Computed values

compound & symmetry & theory & calculated band gap [eV] \\
\hline
CCl$_{2}$N$_{2}$Sr$_{2}$ & C2/m & HSE06 hybrid DFT & 5.46 \\